When Zn2MgAl2 (space group I4/mmm) is calculated with DFT-PBEsol, the compression modulus is 71 GPa. We ran r2SCAN+D3(BJ) on AuBrCl (space group P21/m) and found that its compression modulus is 19 GPa. We ran DFT-PBEsol on Hf<sub>2</sub>Nb<sub>2</sub>Al<sub>3</sub> (space group P6/mmm) and found that its compression modulus is 140 GPa. When CrAl4 (space group Im-3m) is calculated with HISS, the compression modulus is 104 GPa. We ran MACE-MPA-0 (machine-learned potential) on Ba3RhO6 (space group C2/m) (remark: not the ground state) and found that its compression modulus is 72 GPa. When GeSi9 (space group I-4) is calculated with PET-OMAD-S (machine-learned potential), the compression modulus is 86 GPa. We ran rigid-ion Morse (force field) on MgSc<sub>2</sub>SnO<sub>6</sub> (space group R3) and found that its compression modulus is 179 GPa. We ran DFT-PBEsol on RhAl<sub>3</sub> (space group Pm-3n) and found that its compression modulus is 146 GPa. When SrInBi (space group P3m1) is calculated with DFT-PBEsol, the compression modulus is 32 GPa. We ran DFT-PBEsol on ZrRhPtAu (space group Pmmm) and found that its compression modulus is 224 GPa. We ran hybrid DFT (HSE06) on CaZnAl<sub>2</sub> (space group R-3m) and found that its compression modulus is 47 GPa. We ran DFT-PBEsol on LaAuO (space group P4/nmm) and found that its compression modulus is 84 GPa.